{"formula": "trigonal VAsBr", "sg": "P3m1", "xc": "LDA", "electronic DOS in a window of about ±0.2 eV centered on the Fermi energy [states/eV per atom]": 1.024, "average v_F [10⁵ m/s]": 2.281, "largest on-site spin moment [μB]": 0.000}
{"formula": "tetragonal AgCoAl", "sg": "I4mm", "case": "(001)-plane biaxial strain: +1.5%", "xc": "revPBE", "electronic DOS in a window of about ±0.2 eV centered on the Fermi energy [states/eV per atom]": 0.480}
{"formula": "NiAs-type MnTe", "xc": "LDA", "remark": "doubtful", "electronic DOS in a window of about ±0.2 eV centered on the Fermi energy [states/eV per atom]": 0.284}
{"formula": "orthorhombic ordered Ba₀.₅Sr₀.₅Ga₂", "sg": "Pmmm", "xc": "PBEsol", "electronic DOS in a window of about ±0.2 eV centered on the Fermi energy [states/eV per atom]": 0.487}
{"formula": "B1 NbC", "xc": "LDA", "electronic DOS in a window of about ±0.2 eV centered on the Fermi energy [states/eV per atom]": 0.372, "average v_F [10⁵ m/s]": 7.994}
{"formula": "MgSiPAs", "sg": "R3m", "case": "+1.5% biaxial strain in the (0001) plane", "xc": "LAK", "electronic DOS in a window of about ±0.2 eV centered on the Fermi energy [states/eV per atom]": 0.145, "strain energy [meV atom⁻¹]": 3.877, "half-trace of the in-plane stress tensor (compression negative) [GPa]": 1.805}
{"formula": "hexagonal ZrNiCu", "sg": "P-62m", "case": "+1.5% [1-100] uniaxial strain", "xc": "PW91", "electronic DOS in a window of about ±0.2 eV centered on the Fermi energy [states/eV per atom]": 0.732}
{"formula": "MnNbP2", "sg": "P-3m1", "xc": "WC", "electronic DOS in a window of about ±0.2 eV centered on the Fermi energy [states/eV per atom]": 0.556, "average v_F [10⁵ m/s]": 3.295, "DOS spin polarization near E_F [%]": -4.30, "largest on-site spin moment [μB]": 1.745}